First-principles data

Formula, Space group, Case, Theory, Remark, Highest Γ-point phonon frequency [cm^-1]
zirconium tantalum vanadium silicide (ZrTaVSi₆), No. 3, -, PBEsol, without LO-TO splitting, 417
Mg-Ir-Cu compound Mg₃Ir₂Cu, No. 65, -, HSE06, without LO-TO splitting, 357
indium aluminum gallium nitride (In₄AlGaN₆), No. 6, [100] axis strained uniaxially by +1%, HSE06, without LO-TO splitting, 690
magnesium cadmium zinc sulfide (Mg₂CdZnS₄), No. 160, -, SevenNet-l3i5 (machine-learned potential), without LO-TO splitting, 380
Tl3OI, Pm-3m, -, N12, without LO-TO splitting, 51
FeSi-type PtAl, -, "(111) biaxial strain, ε = +1.6%", PBEsol, without LO-TO splitting, 341
ZnCd2C3N6, C2/m, at 16 GPa, PET-MAD-S 1.6 (machine-learned potential), without LO-TO splitting, 2158
lithium titanium carbide (LiTi₂C), No. 160, -, r2SCAN, without LO-TO splitting, 642
magnesium cadmium mercury telluride (Mg₂Cd₂HgTe₅), No. 44, "(100) biaxial strain, ε = -0.8%", PBEsol, without LO-TO splitting, 254
NiCu2Al, I4/mmm, -, HSE06, without LO-TO splitting, 287
Zr-Pt-Ni-Zn compound Zr₃PtNi₂Zn₃, No. 189, -, r2SCAN, without LO-TO splitting, 232
L10 NiFe, -, "(110) biaxial strain, ε = +0.5%", HSE03, without LO-TO splitting, 248